| compound | case | theory | remark | core-level N 1s binding energy (from the Fermi level, calibrated to one measured line) [eV] |
|---|---|---|---|---|
| bare C54-TiSi2(001) | N atom (bonded to 2 C and Ta; N-C 1.45 Å, N-Ta 1.98 Å) of intact adsorbed Ta(NMe2)5, coverage 0.64 per nm² | RPBE ΔSCF on r²SCAN+rVV10 geometries | its lab check passed, but had no case like this; the thin slab distorts; the surface is metastable, as it has a lower form; at best metastable, as a reacted form is lower; the hole is probably overscreened in this small cell; a charge-transfer final state, so the main line may lie higher | 399.45 |